Simulation summary

Compound  Space group  System  Method  Quadrupole coupling eQVzz/h of ⁷³Ge [MHz]  Net spin on the atom (in its Voronoi cell) [electrons]
argutite (GeO2)  -  aluminum substitutional on germanium, charge 0, spin 1/2, about Cs symmetry, nucleus: Ge with 6 O at 1.83 to 2.02 Å, 2.02 Å from the atom with the most spin  r2SCAN on HSE06 geometries  -14.2  -0.007
α-quartz SiO2  P3221  B on Si's site next to Ge on Si's site, charge 0, spin 1/2, about C1 symmetry, nucleus: Ge with 4 O at 1.72 to 1.77 Å, part of the defect, 1.77 Å from the atom with the most spin  DD-PBE0 on HSE06 geometries  -11.4  -0.006